Computed values

We ran binary-encounter-Bethe (BEB) theory on Hartree-Fock orbitals with an ωB97M-V threshold on gaseous InH2 (name: indium dihydride) (remark: this method missed its lab check) and found that its peak total electron-impact ionisation cross-section is 5.40 Å².

We ran binary-encounter-Bethe (BEB) theory on Hartree-Fock orbitals with an ωB97M-V threshold on gaseous V(NtBu)H3 (name: (tert-butylimido)trihydridovanadium) (remark: not checked against measurements; its ionization threshold is unsure) and found that its peak total electron-impact ionisation cross-section is 16.9 Å² and its electron impact energy at maximum σ_ion is 77 eV.

We ran binary-encounter-Bethe (BEB) theory on G0W0 levels//ωB97X-D3(BJ) on gaseous GeH(OMe)2 (name: hydridodimethoxogermanium) (remark: this method missed its lab check) and found that its peak total electron-impact ionisation cross-section is 13.4 Å².

When gaseous GeCl3(NCO) (name: trichloro(isocyanato)germane) is calculated with binary-encounter-Bethe (BEB) theory on Hartree-Fock orbitals with an ωB97M-V threshold (remark: this method missed its lab check), the peak total electron-impact ionisation cross-section is 14.7 Å².

When gaseous SiMe3(tBu) (name: (tert-butyl)trimethylsilane) is calculated with binary-encounter-Bethe (BEB) theory on Hartree-Fock orbitals with an ωB97M-V threshold (remark: this method missed its lab check), the peak total electron-impact ionisation cross-section is 22.6 Å².

When gaseous CHF2I (name: difluoroiodomethane) is calculated with binary-encounter-Bethe (BEB) theory on Hartree-Fock orbitals with an ωB97M-V threshold (remark: this method missed its lab check), the peak total electron-impact ionisation cross-section is 8.55 Å².

When gaseous Mo(PhEt) (name: (ethylbenzene)molybdenum) is calculated with binary-encounter-Bethe (BEB) theory on G0W0 levels//ωB97X-D3(BJ) (remark: not checked against measurements), the peak total electron-impact ionisation cross-section is 30.9 Å² and the electron impact energy at maximum σ_ion is 64 eV.

We ran binary-encounter-Bethe (BEB) theory on G0W0 levels//ωB97X-D3(BJ) on gaseous Ta(O)Me (name: methyloxotantalum) (remark: not checked against measurements; spin-contaminated) and found that its peak total electron-impact ionisation cross-section is 10.7 Å² and its electron impact energy at maximum σ_ion is 68 eV.

When gaseous HfEtCl (name: chloro(ethyl)hafnium) is calculated with binary-encounter-Bethe (BEB) theory on G0W0 levels//ωB97X-D3(BJ) (remark: not checked against measurements; the spin-orbit correction may lower a closed shell slightly too much), the peak total electron-impact ionisation cross-section is 15.6 Å² and the electron impact energy at maximum σ_ion is 62 eV.

When gaseous TiEt4 (name: tetraethyltitanium) is calculated with binary-encounter-Bethe (BEB) theory on G0W0 levels//ωB97X-D3(BJ) (remark: not checked against measurements), the peak total electron-impact ionisation cross-section is 30.1 Å² and the electron impact energy at maximum σ_ion is 70 eV.

When gaseous YCl3(NH3) (name: amminetrichloroyttrium) is calculated with binary-encounter-Bethe (BEB) theory on G0W0 levels//ωB97X-D3(BJ) (remark: not checked against measurements), the peak total electron-impact ionisation cross-section is 18.0 Å² and the electron impact energy at maximum σ_ion is 68 eV.

We ran binary-encounter-Bethe (BEB) theory on G0W0 levels//ωB97X-D3(BJ) on gaseous MoMeCl2 (name: dichloro(methyl)molybdenum) (remark: not checked against measurements) and found that its peak total electron-impact ionisation cross-section is 15.8 Å² and its electron impact energy at maximum σ_ion is 68 eV.

When gaseous InMe(NHtBu) (name: (tert-butylamido)(methyl)indium) is calculated with binary-encounter-Bethe (BEB) theory on G0W0 levels//ωB97X-D3(BJ) (remark: this method missed its lab check), the peak total electron-impact ionisation cross-section is 22.8 Å².

When gaseous Si(vinyl)Cl3 (name: trichloro(vinyl)silane) is calculated with binary-encounter-Bethe (BEB) theory on G0W0 levels//ωB97X-D3(BJ) (remark: this method missed its lab check), the peak total electron-impact ionisation cross-section is 17.7 Å².

When gaseous TiCl3(OtBu) (name: (tert-butoxo)trichlorotitanium) is calculated with binary-encounter-Bethe (BEB) theory on G0W0 levels//ωB97X-D3(BJ) (remark: not checked against measurements), the peak total electron-impact ionisation cross-section is 26.2 Å² and the electron impact energy at maximum σ_ion is 74 eV.

We ran binary-encounter-Bethe (BEB) theory on Hartree-Fock orbitals with an ωB97M-V threshold on gaseous InMe2Cl (name: chlorodimethylindium) (remark: this method missed its lab check) and found that its peak total electron-impact ionisation cross-section is 13.1 Å².

When gaseous SbFBr2 (name: dibromofluoroantimony) is calculated with binary-encounter-Bethe (BEB) theory on Hartree-Fock orbitals with an ωB97M-V threshold (remark: this method missed its lab check), the peak total electron-impact ionisation cross-section is 12.1 Å².

When gaseous MoCl4(thf)2 (name: tetrachlorobis(tetrahydrofuran)molybdenum) is calculated with binary-encounter-Bethe (BEB) theory on G0W0 levels//ωB97X-D3(BJ) (remark: not checked against measurements), the peak total electron-impact ionisation cross-section is 46.4 Å² and the electron impact energy at maximum σ_ion is 71 eV.

When gaseous InMe(SiH3) (name: methyl(silyl)indium) is calculated with binary-encounter-Bethe (BEB) theory on G0W0 levels//ωB97X-D3(BJ) (remark: this method missed its lab check), the peak total electron-impact ionisation cross-section is 13.2 Å².

When gaseous BHEt (name: ethylhydridoboron) is calculated with binary-encounter-Bethe (BEB) theory on Hartree-Fock orbitals with an ωB97M-V threshold (remark: this method missed its lab check), the peak total electron-impact ionisation cross-section is 8.12 Å².

When gaseous SnH2Me (name: dihydrido(methyl)tin) is calculated with binary-encounter-Bethe (BEB) theory on G0W0 levels//ωB97X-D3(BJ) (remark: this method missed its lab check), the peak total electron-impact ionisation cross-section is 8.73 Å².

When gaseous SiMe(SiH3) (name: methyl(silyl)silicon) is calculated with binary-encounter-Bethe (BEB) theory on Hartree-Fock orbitals with an ωB97M-V threshold (remark: this method missed its lab check), the peak total electron-impact ionisation cross-section is 11.5 Å².

When gaseous AsO2Br (name: bromodioxoarsenic) is calculated with binary-encounter-Bethe (BEB) theory on Hartree-Fock orbitals with an ωB97M-V threshold (remark: this method missed its lab check), the peak total electron-impact ionisation cross-section is 8.71 Å².

We ran binary-encounter-Bethe (BEB) theory on G0W0 levels//ωB97X-D3(BJ) on gaseous SeMe(vinyl) (name: methyl(vinyl)selenium) (remark: this method missed its lab check) and found that its peak total electron-impact ionisation cross-section is 13.0 Å².

When gaseous MoO2F2 (name: difluorodioxomolybdenum) is calculated with binary-encounter-Bethe (BEB) theory on G0W0 levels//ωB97X-D3(BJ) (remark: not checked against measurements), the peak total electron-impact ionisation cross-section is 9.10 Å² and the electron impact energy at maximum σ_ion is 107 eV.

When gaseous GeH3(NMe2) (name: (dimethylamino)germane) is calculated with binary-encounter-Bethe (BEB) theory on Hartree-Fock orbitals with an ωB97M-V threshold (remark: this method missed its lab check), the peak total electron-impact ionisation cross-section is 12.3 Å².

When gaseous NHCl2 (name: dichloroamine) is calculated with binary-encounter-Bethe (BEB) theory on Hartree-Fock orbitals with an ωB97M-V threshold (remark: this method missed its lab check), the peak total electron-impact ionisation cross-section is 8.26 Å².

We ran binary-encounter-Bethe (BEB) theory on G0W0 levels//ωB97X-D3(BJ) on gaseous MoF(OH) (name: fluoro(hydroxo)molybdenum) (remark: not checked against measurements) and found that its peak total electron-impact ionisation cross-section is 8.96 Å² and its electron impact energy at maximum σ_ion is 86 eV.

We ran binary-encounter-Bethe (BEB) theory on G0W0 levels//ωB97X-D3(BJ) on gaseous Ba(OH)2 (name: dihydroxobarium) (remark: this method missed its lab check; too low, as an outer core shell is left out) and found that its peak total electron-impact ionisation cross-section is 9.23 Å².

When gaseous AlCpMe2 (name: (cyclopentadienyl)dimethylaluminium) is calculated with binary-encounter-Bethe (BEB) theory on G0W0 levels//ωB97X-D3(BJ) (remark: this method missed its lab check), the peak total electron-impact ionisation cross-section is 21.9 Å².

When gaseous InEt3 (name: triethylindium) is calculated with binary-encounter-Bethe (BEB) theory on G0W0 levels//ωB97X-D3(BJ) (remark: this method missed its lab check), the peak total electron-impact ionisation cross-section is 23.7 Å².

We ran binary-encounter-Bethe (BEB) theory on Hartree-Fock orbitals with an ωB97M-V threshold on gaseous SiF2(OtBu) (name: (tert-butoxo)difluorosilicon) (remark: this method missed its lab check) and found that its peak total electron-impact ionisation cross-section is 15.2 Å².